Relaxed structures from a DFT study of N on As's site in Al2SbAs (P-4m2)

They can include metastable forms and reference structures, such as a clean host or a free molecule. Learned potentials proposed many of the starting structures, and made any amorphous part.

A periodic cell (Al24As11NSb12), relaxed in r2SCAN+rVV10:
48
Lattice="-4.1789 -8.3578 -5.9181 4.1789 -8.3578 5.9181 -8.3578 4.1789 5.9181" pbc="T T T"
Sb -4.113 -8.287 -5.826
Al -3.796 -6.257 -4.069
As -2.118 -10.353 -2.954
N -2.098 -6.269 -2.96
As -6.132 -6.241 -2.936
Al -2.099 -7.981 -1.862
Al -2.097 -4.561 -1.857
Al -2.056 -12.51 -1.557
Al -6.268 -8.353 -1.614
Al -6.289 -4.15 -1.551
Sb -4.104 -8.317 -0.109
Sb -0.077 -8.322 -0.101
Sb -4.108 -4.23 -0.089
Sb -0.073 -4.236 -0.102
Sb 0.058 -12.593 0.098
Sb -8.402 -4.1 0.096
Al -4.137 -10.407 1.545
Al -4.232 -2.126 1.545
Al -0.038 -2.127 1.544
Al -0.003 -10.411 1.569
Al -8.397 -6.267 1.585
Al -4.21 -6.281 1.568
Al -0.001 -6.285 1.589
Al -8.766 -2.09 1.837
As -6.231 -10.425 2.945
As -6.29 -6.269 2.947
As -6.401 -2.115 2.904
As -2.134 -2.099 2.935
As -2.085 -10.436 2.965
As -2.12 -6.298 2.963
As 2.101 -6.273 2.978
Al -6.243 -12.539 4.315
Al -6.261 -8.338 4.332
Al -6.28 -4.169 4.305
Al -2.101 -4.19 4.301
Al -6.267 -0.035 4.291
Al -2.125 -8.381 4.37
Al 2.128 -8.391 4.366
Sb 0.005 -8.351 5.929
Sb -4.185 -4.18 5.918
Sb -0.001 -4.176 5.916
Sb -4.183 -0.004 5.909
Sb -4.226 -8.428 6.021
Al -4.164 -6.269 7.518
Al 0.098 -6.259 7.529
Al -4.165 -2.087 7.52
As -6.255 -6.366 8.888
As -2.038 -6.273 8.871

A periodic cell (Al24As11NSb12, charge -2), relaxed in r2SCAN+rVV10:
48
Lattice="-4.1789 -8.3578 -5.9181 4.1789 -8.3578 5.9181 -8.3578 4.1789 5.9181" pbc="T T T"
Sb -4.142 -8.25 -5.824
Al -3.801 -6.255 -4.011
As -6.175 -6.233 -2.959
As -2.108 -10.35 -2.935
Al -2.119 -7.958 -1.979
Al -2.096 -4.531 -1.967
Al -2.037 -12.504 -1.598
Al -6.243 -8.326 -1.598
Al -6.274 -4.155 -1.541
Sb -4.062 -8.309 -0.102
Sb -0.137 -8.313 -0.12
Sb -4.061 -4.204 -0.095
Sb -0.125 -4.205 -0.104
Sb -4.153 -12.535 0.003
Sb 0.035 -12.616 0.095
Sb -8.387 -4.066 0.085
Al -4.131 -10.396 1.548
Al 0.009 -10.402 1.539
Al 0.002 -2.11 1.542
Al -4.2 -6.26 1.56
Al 0.005 -6.267 1.557
Al -8.408 -6.242 1.583
Al -4.184 -2.123 1.561
Al -8.745 -2.065 1.877
As -6.242 -10.416 2.943
As -6.292 -6.248 2.946
N -10.441 -2.064 2.932
As -6.369 -2.095 2.883
As -2.08 -2.079 2.947
As 2.09 -10.512 2.975
As -2.066 -10.439 2.958
As -2.101 -6.28 2.96
Al -6.265 -12.524 4.337
Al 2.147 -8.361 4.322
Al -6.273 -8.326 4.342
Al -2.08 -4.173 4.309
Al -6.31 -4.139 4.31
Al -6.303 -0.032 4.304
Al -2.105 -8.374 4.364
Sb 0.034 -8.346 5.927
Sb -4.192 -4.169 5.904
Sb -4.185 0.014 5.898
Sb -4.208 -8.434 6
Al -4.204 -6.267 7.508
Al -4.173 -2.073 7.513
Al 0.043 -6.26 7.552
As -2.099 -6.263 8.875
As -6.259 -2.075 8.886

A periodic cell (Al24As11NSb12, charge -1, atomic moments summing to 0.3 μB), relaxed in r2SCAN+rVV10:
48
Lattice="-4.1789 -8.3578 -5.9181 4.1789 -8.3578 5.9181 -8.3578 4.1789 5.9181" pbc="T T T"
Sb -4.125 -8.277 -5.819
Al -3.8 -6.261 -4.039
As -2.114 -10.365 -2.94
As -6.155 -6.243 -2.943
Al -2.104 -7.987 -1.917
Al -2.099 -4.551 -1.913
Al -2.046 -12.515 -1.575
Al -6.255 -8.347 -1.604
Al -6.282 -4.159 -1.543
Sb -4.084 -8.32 -0.103
Sb -0.105 -8.327 -0.104
Sb -4.086 -4.223 -0.089
Sb -0.103 -4.23 -0.099
Sb -4.166 -12.539 0.001
Sb 0.048 -12.609 0.102
Sb -8.395 -4.094 0.094
Al -4.136 -10.408 1.547
Al -0.02 -2.128 1.547
Al 0.007 -10.412 1.562
Al -8.403 -6.263 1.588
Al -4.205 -6.276 1.565
Al 0.001 -6.283 1.578
Al -4.213 -2.129 1.553
Al -8.755 -2.089 1.861
As -6.236 -10.427 2.947
As -6.29 -6.265 2.949
N -10.45 -2.089 2.946
As -6.386 -2.111 2.9
As -2.111 -2.095 2.943
As 2.098 -10.53 2.979
As -2.077 -10.443 2.965
As -2.113 -6.296 2.965
As 2.1 -6.27 2.976
Al -6.255 -12.538 4.329
Al 2.138 -8.38 4.346
Al -6.267 -8.339 4.341
Al -6.295 -4.162 4.312
Al -2.09 -4.188 4.308
Al -6.288 -0.039 4.303
Al -2.119 -8.384 4.371
Sb 0.017 -8.354 5.928
Sb -4.186 -4.181 5.913
Sb -4.184 -0.001 5.905
Sb -4.22 -8.438 6.017
Al -4.184 -6.273 7.517
Al 0.07 -6.266 7.54
Al -4.168 -2.086 7.519
As -2.067 -6.275 8.876

A periodic cell (Al48As23NSb24, charge -1, atomic moments summing to 0.3 μB), relaxed in r2SCAN+rVV10:
96
Lattice="0 8.3578 11.8363 8.3578 -12.5367 0 8.3578 12.5367 0" pbc="T T T"
Sb 4.171 -4.175 0.005
Sb 8.346 -4.192 0.001
Sb 12.537 -4.187 0
Sb 8.339 0.003 0.001
Sb 8.352 4.184 0.017
Sb 12.54 4.178 0.017
Sb 8.357 8.365 0.004
Sb 8.407 -8.45 0.104
Sb 0.044 0.101 0.084
Sb 4.131 0.092 0.084
Sb 4.131 4.09 0.097
Al 8.381 -6.287 1.598
Al 4.152 -2.069 1.584
Al 8.351 -2.096 1.594
Al 12.541 -2.09 1.593
Al 8.299 2.09 1.609
Al 12.593 2.088 1.612
Al 4.156 6.251 1.595
Al 8.354 6.278 1.612
Al 12.54 6.275 1.611
Al 8.378 10.473 1.583
Al 8.759 -10.45 1.867
Al 3.785 2.088 1.86
As 6.149 2.09 2.945
As 14.741 2.089 2.944
As 10.447 -6.391 2.985
As 6.279 -6.271 2.969
As 6.253 -2.083 2.954
As 10.444 -2.122 2.958
N 2.095 2.088 2.954
As 10.442 2.093 2.959
As 6.253 6.263 2.969
As 10.445 6.302 2.981
As 6.277 10.454 2.955
As 10.443 10.572 2.975
Al 2.087 0.387 4.032
Al 2.095 3.783 4.042
Al 10.445 -4.251 4.299
Al 6.269 -4.173 4.322
Al 6.246 0.016 4.323
Al 10.444 -0.012 4.307
Al 14.64 0.017 4.324
Al 6.247 4.157 4.332
Al 10.447 4.192 4.332
Al 14.645 4.159 4.33
Al 6.264 8.362 4.32
Al 10.447 8.437 4.308
Sb 4.083 0.054 5.819
Sb 0.088 4.117 5.831
Sb 4.09 4.114 5.84
Sb 8.443 12.587 5.82
Sb 8.365 -4.185 5.919
Sb 8.351 0.001 5.908
Sb 12.533 -0.003 5.91
Sb 8.342 4.186 5.932
Sb 12.549 4.185 5.932
Sb 4.165 8.349 5.916
Sb 8.358 8.377 5.92
Sb 12.531 8.375 5.921
Al 8.399 -6.317 7.456
Al 8.366 -2.087 7.513
Al 4.2 2.072 7.504
Al 8.36 2.084 7.518
Al 12.531 2.082 7.518
Al 4.138 6.221 7.458
Al 8.342 6.287 7.526
Al 12.553 6.285 7.527
Al 4.171 10.446 7.514
Al 8.39 10.501 7.465
Al 12.507 10.502 7.459
Al 8.337 14.611 7.498
As 6.252 -2.066 8.851
As 10.445 -2.091 8.897
As 6.285 2.059 8.91
As 10.444 2.085 8.893
As 2.087 6.258 8.877
As 6.217 6.276 8.873
As 10.446 6.28 8.886
As 14.675 6.272 8.876
As 6.282 10.467 8.854
As 10.448 10.463 8.873
As 6.249 14.598 8.903
As 10.444 14.616 8.865
Al 2.087 4.164 10.233
Al 6.258 4.176 10.233
Al 10.443 4.182 10.244
Al 14.631 4.173 10.235
Al 10.445 8.374 10.247
Al 10.447 12.542 10.249
Al 6.311 -0.039 10.3
Al 10.447 0.003 10.274
Al 2.089 8.344 10.261
Al 6.222 8.394 10.263
Al 14.673 8.396 10.259
Al 6.231 12.5 10.294
Sb 12.549 8.364 11.832

A periodic cell (Al48As23NSb24), relaxed in r2SCAN+rVV10:
96
Lattice="0 8.3578 11.8363 8.3578 -12.5367 0 8.3578 12.5367 0" pbc="T T T"
Sb 4.173 -4.168 0.001
Sb 8.36 -4.192 -0.001
Sb 12.55 -0.003 0
Sb 8.355 4.189 0.024
Sb 12.544 4.191 0.024
Sb 8.36 8.369 0.001
Sb 8.413 -8.432 0.096
Sb 0.047 0.078 0.074
Sb 4.127 0.077 0.072
Sb 4.125 4.106 0.095
Al 8.37 -6.284 1.602
Al 4.165 -2.069 1.589
Al 8.356 -2.102 1.594
Al 12.535 -2.105 1.594
Al 8.289 2.088 1.607
Al 12.605 2.09 1.607
Al 4.166 6.253 1.604
Al 8.359 6.289 1.614
Al 12.537 6.289 1.614
Al 8.368 10.469 1.588
Al 8.76 -10.449 1.831
Al 3.777 2.088 1.83
As 6.122 2.093 2.946
As 14.77 2.092 2.944
As 10.445 -6.434 2.976
As 6.274 -6.275 2.968
As 6.262 -2.08 2.952
As 10.445 -2.141 2.962
N 2.089 2.088 2.96
As 10.446 2.093 2.953
As 6.263 6.263 2.967
As 10.447 6.327 2.982
As 6.27 10.457 2.95
As 10.445 10.616 2.963
Al 2.088 0.402 4.091
Al 2.089 3.769 4.102
Al 10.447 -4.277 4.311
Al 6.269 -4.173 4.309
Al 6.255 0.016 4.316
Al 10.445 -0.018 4.311
Al 14.639 0.016 4.316
Al 6.256 4.164 4.328
Al 10.447 4.202 4.33
Al 14.638 4.162 4.328
Al 6.266 8.365 4.309
Al 10.447 8.468 4.318
Sb 4.11 0.055 5.827
Sb 0.067 4.112 5.847
Sb 4.114 4.109 5.845
Sb 8.427 12.594 5.828
Sb 8.358 -4.189 5.905
Sb 8.352 -0.002 5.906
Sb 12.541 0 5.904
Sb 8.351 4.188 5.929
Sb 12.545 4.188 5.929
Sb 4.178 8.348 5.905
Sb 8.354 8.373 5.909
Sb 12.541 8.374 5.91
Al 8.396 -6.303 7.464
Al 8.37 -2.091 7.505
Al 4.206 2.07 7.519
Al 8.36 2.084 7.517
Al 12.535 2.083 7.516
Al 4.143 6.231 7.462
Al 8.343 6.29 7.525
Al 12.55 6.289 7.525
Al 4.17 10.447 7.503
Al 8.392 10.49 7.463
Al 12.506 10.491 7.465
Al 8.33 14.609 7.52
As 6.258 -2.063 8.848
As 6.281 10.472 8.846
As 10.449 -2.084 8.888
As 6.29 2.059 8.914
As 10.447 2.089 8.88
As 2.091 6.251 8.872
As 6.224 6.277 8.879
As 10.447 6.279 8.881
As 14.668 6.277 8.877
As 10.448 10.47 8.872
As 6.245 14.594 8.915
As 10.447 14.615 8.868
Al 2.087 4.161 10.238
Al 6.264 4.177 10.244
Al 10.447 4.182 10.24
Al 14.628 4.177 10.241
Al 2.086 8.344 10.244
Al 10.449 8.376 10.24
Al 6.303 -0.04 10.303
Al 10.447 0.012 10.262
Al 6.234 8.402 10.26
Al 14.661 8.402 10.258
Al 6.236 12.494 10.303
Al 10.449 12.544 10.257
Sb 12.536 4.161 11.834
Sb 8.35 8.354 11.833

A periodic cell (Al24As11NSb12), relaxed in HSE06:
48
Lattice="-4.1789 -8.3578 -5.9181 4.1789 -8.3578 5.9181 -8.3578 4.1789 5.9181" pbc="T T T"
Al -3.798 -6.26 -4.079
As -2.116 -10.357 -2.961
N -2.097 -6.268 -2.964
As -6.139 -6.239 -2.932
Al -2.103 -7.979 -1.854
Al -2.096 -4.562 -1.846
Al -2.055 -12.511 -1.552
Al -6.269 -8.354 -1.611
Al -6.292 -4.147 -1.545
Sb -4.115 -8.312 -0.106
Sb -0.074 -8.311 -0.101
Sb -4.117 -4.236 -0.087
Sb -4.174 -12.533 -0.004
Sb 0.065 -12.588 0.095
Sb -12.465 -4.118 0.086
Sb -8.41 -4.111 0.095
Al -4.136 -10.408 1.539
Al -4.23 -2.128 1.539
Al -0.041 -2.128 1.54
Al -0.004 -10.408 1.56
Al -8.393 -6.271 1.583
Al -4.206 -6.282 1.568
Al -0.002 -6.283 1.589
Al -8.762 -2.089 1.827
As -6.233 -10.422 2.939
As -6.286 -6.269 2.949
As -6.397 -2.113 2.915
As -2.135 -2.104 2.939
As -2.084 -10.435 2.964
As -2.119 -6.301 2.971
As 2.101 -6.272 2.977
Al -6.243 -12.535 4.316
Al -6.26 -8.339 4.333
Al -6.278 -4.17 4.312
Al -2.099 -4.192 4.311
Al -6.265 -0.031 4.297
Al -2.125 -8.384 4.378
Al 2.128 -8.388 4.37
Sb -8.423 -0.064 5.819
Sb 0.007 -8.355 5.928
Sb -4.185 -4.179 5.917
Sb -4.182 -0.004 5.907
Sb -4.234 -8.416 6.02
Al -4.164 -6.265 7.515
Al 0.094 -6.259 7.519
Al -4.166 -2.087 7.512
As -6.257 -6.364 8.884
As -2.038 -6.271 8.873

A periodic cell (Al24As11NSb12, charge -1, net moment 1 μB), relaxed in HSE06:
48
Lattice="-4.1789 -8.3578 -5.9181 4.1789 -8.3578 5.9181 -8.3578 4.1789 5.9181" pbc="T T T"
Sb -4.128 -8.283 -5.825
Al -3.799 -6.261 -4.049
As -2.112 -10.372 -2.945
As -6.159 -6.245 -2.942
Al -2.103 -7.988 -1.909
Al -2.098 -4.553 -1.905
Al -2.047 -12.52 -1.571
Al -6.259 -8.348 -1.602
Al -6.285 -4.159 -1.541
Sb -4.095 -8.317 -0.102
Sb -0.096 -8.323 -0.1
Sb -4.095 -4.225 -0.088
Sb -0.09 -4.229 -0.099
Sb -4.164 -12.539 0.001
Sb 0.048 -12.602 0.096
Sb -8.399 -4.101 0.091
Al -4.136 -10.407 1.544
Al -4.211 -2.132 1.55
Al -0.02 -2.127 1.542
Al 0.006 -10.412 1.558
Al -8.4 -6.264 1.586
Al -4.202 -6.276 1.562
Al -0.001 -6.28 1.573
Al -8.755 -2.089 1.854
As -6.239 -10.426 2.946
N -10.45 -2.091 2.947
As -6.382 -2.109 2.908
As -2.111 -2.099 2.943
As 2.097 -10.526 2.98
As -2.078 -10.443 2.964
As -6.286 -6.268 2.951
As -2.111 -6.297 2.969
As 2.099 -6.27 2.971
Al -6.255 -12.535 4.335
Al 2.136 -8.375 4.35
Al -6.265 -8.34 4.345
Al -6.292 -4.163 4.314
Al -2.09 -4.188 4.315
Al -6.283 -0.034 4.306
Al -2.117 -8.385 4.377
Sb 0.019 -8.358 5.93
Sb -4.189 -4.182 5.913
Sb -4.184 0 5.906
Sb -4.221 -8.429 6.016
Al -4.185 -6.271 7.517
Al 0.069 -6.265 7.533
Al -4.17 -2.087 7.512
As -2.065 -6.269 8.878

A periodic cell (Al24As11NSb12, charge -2), relaxed in HSE06:
48
Lattice="-4.1789 -8.3578 -5.9181 4.1789 -8.3578 5.9181 -8.3578 4.1789 5.9181" pbc="T T T"
Sb -4.144 -8.257 -5.827
Al -3.801 -6.256 -4.017
As -6.182 -6.236 -2.954
As -2.104 -10.361 -2.939
Al -2.114 -7.964 -1.968
Al -2.093 -4.536 -1.958
Al -2.037 -12.512 -1.594
Al -6.246 -8.33 -1.598
Al -6.278 -4.154 -1.542
Sb -4.076 -8.307 -0.1
Sb -0.119 -8.314 -0.111
Sb -4.074 -4.206 -0.095
Sb -0.109 -4.202 -0.101
Sb -4.152 -12.532 0.002
Sb 0.037 -12.607 0.092
Sb -8.392 -4.077 0.082
Al -4.136 -10.394 1.542
Al 0.009 -10.402 1.543
Al 0 -2.109 1.541
Al -4.195 -6.258 1.555
Al -0.001 -6.264 1.553
Al -8.403 -6.243 1.582
Al -4.188 -2.123 1.553
Al -8.743 -2.068 1.873
As -6.246 -10.416 2.942
As -6.286 -6.252 2.946
N -10.44 -2.07 2.934
As -6.364 -2.092 2.895
As -2.086 -2.082 2.944
As 2.092 -10.508 2.976
As -2.072 -10.436 2.958
As -2.103 -6.278 2.966
Al -6.267 -12.521 4.342
Al 2.144 -8.355 4.324
Al -6.272 -8.329 4.345
Al -2.078 -4.17 4.315
Al -6.305 -4.142 4.31
Al -6.298 -0.024 4.306
Al -2.106 -8.374 4.369
Sb 0.032 -8.348 5.925
Sb -4.191 -4.169 5.903
Sb -4.185 0.019 5.896
Sb -4.212 -8.425 6
Al -4.203 -6.264 7.508
Al 0.045 -6.259 7.54
Al -4.174 -2.071 7.504
As -2.094 -6.256 8.875
As -6.261 -2.075 8.875

A periodic cell (Al24As11NSb12), relaxed in DD-RSH-CAM with forces of up to 0.13 eV/Å left:
48
Lattice="-4.1789 -8.3578 -5.9181 4.1789 -8.3578 5.9181 -8.3578 4.1789 5.9181" pbc="T T T"
Al -3.793 -6.26 -4.075
As -2.117 -10.355 -2.959
N -2.097 -6.268 -2.963
As -6.136 -6.239 -2.933
Al -2.103 -7.974 -1.859
Al -2.096 -4.568 -1.851
Al -2.055 -12.51 -1.553
Al -6.269 -8.354 -1.612
Al -6.292 -4.147 -1.545
Sb -4.112 -8.312 -0.108
Sb -0.076 -8.312 -0.102
Sb -4.114 -4.236 -0.088
Sb -4.175 -12.533 -0.004
Sb 0.064 -12.59 0.097
Sb -12.465 -4.116 0.087
Sb -8.41 -4.108 0.097
Al -4.136 -10.408 1.539
Al -4.232 -2.128 1.539
Al -0.041 -2.128 1.54
Al -0.004 -10.408 1.561
Al -8.394 -6.271 1.583
Al -4.207 -6.282 1.568
Al -0.002 -6.284 1.589
Al -8.768 -2.089 1.831
As -6.232 -10.422 2.94
As -6.287 -6.268 2.949
As -6.4 -2.113 2.913
As -2.136 -2.103 2.938
As -2.084 -10.436 2.964
As -2.119 -6.301 2.97
As 2.102 -6.272 2.978
Al -6.242 -12.535 4.315
Al -6.26 -8.338 4.333
Al -6.278 -4.17 4.311
Al -2.099 -4.192 4.309
Al -6.265 -0.031 4.296
Al -2.125 -8.384 4.378
Al 2.129 -8.39 4.37
Sb -8.425 -0.064 5.817
Sb 0.007 -8.354 5.928
Sb -4.185 -4.179 5.917
Sb -4.182 -0.004 5.907
Sb -4.234 -8.419 6.022
Al -4.164 -6.265 7.516
Al 0.096 -6.259 7.521
Al -4.167 -2.087 7.514
As -6.257 -6.367 8.886
As -2.037 -6.271 8.872

A periodic cell (Al24As11NSb12, charge -1, net moment 1 μB), relaxed in DD-RSH-CAM with forces of up to 0.16 eV/Å left:
48
Lattice="-4.1789 -8.3578 -5.9181 4.1789 -8.3578 5.9181 -8.3578 4.1789 5.9181" pbc="T T T"
Sb -4.128 -8.28 -5.824
Al -3.795 -6.261 -4.045
As -2.112 -10.369 -2.944
As -6.156 -6.245 -2.943
Al -2.103 -7.983 -1.913
Al -2.098 -4.558 -1.908
Al -2.047 -12.518 -1.572
Al -6.258 -8.348 -1.603
Al -6.284 -4.159 -1.541
Sb -4.091 -8.318 -0.104
Sb -0.099 -8.324 -0.101
Sb -4.092 -4.224 -0.089
Sb -0.094 -4.228 -0.1
Sb -4.165 -12.539 0.001
Sb 0.048 -12.605 0.097
Sb -8.398 -4.097 0.093
Al -4.136 -10.407 1.545
Al -0.02 -2.127 1.542
Al 0.007 -10.412 1.559
Al -8.4 -6.263 1.586
Al -4.202 -6.277 1.562
Al 0 -6.281 1.573
Al -4.213 -2.132 1.55
Al -8.761 -2.089 1.858
As -6.238 -10.426 2.947
N -10.451 -2.091 2.947
As -6.386 -2.109 2.906
As -2.111 -2.099 2.943
As 2.098 -10.53 2.981
As -2.077 -10.443 2.965
As -6.286 -6.268 2.951
As -2.111 -6.297 2.968
As 2.099 -6.27 2.972
Al -6.254 -12.535 4.335
Al 2.136 -8.378 4.35
Al -6.265 -8.34 4.345
Al -6.293 -4.163 4.313
Al -2.091 -4.188 4.313
Al -6.284 -0.035 4.305
Al -2.118 -8.385 4.376
Sb 0.019 -8.358 5.93
Sb -4.189 -4.182 5.914
Sb -4.185 0 5.906
Sb -4.221 -8.433 6.018
Al -4.185 -6.272 7.517
Al 0.071 -6.265 7.534
Al -4.17 -2.086 7.513
As -2.065 -6.27 8.878

A periodic cell (Al24As11NSb12, charge -2), relaxed in DD-RSH-CAM with forces of up to 0.17 eV/Å left:
48
Lattice="-4.1789 -8.3578 -5.9181 4.1789 -8.3578 5.9181 -8.3578 4.1789 5.9181" pbc="T T T"
Sb -4.144 -8.254 -5.826
Al -3.797 -6.256 -4.015
As -6.178 -6.237 -2.955
As -2.104 -10.356 -2.937
Al -2.114 -7.959 -1.971
Al -2.093 -4.541 -1.961
Al -2.037 -12.509 -1.594
Al -6.244 -8.33 -1.599
Al -6.277 -4.155 -1.542
Sb -4.071 -8.309 -0.101
Sb -0.124 -8.316 -0.112
Sb -4.07 -4.204 -0.096
Sb -0.113 -4.2 -0.102
Sb -4.153 -12.532 0.002
Sb 0.036 -12.609 0.093
Sb -8.39 -4.072 0.083
Al -4.136 -10.394 1.543
Al 0.01 -10.403 1.543
Al 0.001 -2.108 1.541
Al -4.195 -6.259 1.554
Al 0 -6.264 1.553
Al -8.404 -6.242 1.582
Al -4.19 -2.123 1.555
Al -8.749 -2.068 1.877
As -6.246 -10.416 2.944
As -6.286 -6.252 2.945
N -10.441 -2.07 2.934
As -6.368 -2.092 2.892
As -2.086 -2.082 2.943
As 2.092 -10.513 2.977
As -2.072 -10.436 2.958
As -2.103 -6.278 2.964
Al -6.266 -12.522 4.342
Al 2.144 -8.358 4.324
Al -6.271 -8.328 4.346
Al -2.079 -4.171 4.314
Al -6.307 -4.142 4.309
Al -6.299 -0.025 4.305
Al -2.107 -8.374 4.368
Sb 0.031 -8.348 5.926
Sb -4.193 -4.169 5.903
Sb -4.185 0.02 5.896
Sb -4.21 -8.43 6.002
Al -4.203 -6.266 7.508
Al 0.047 -6.259 7.542
Al -4.174 -2.071 7.505
As -2.093 -6.256 8.874
As -6.261 -2.076 8.877
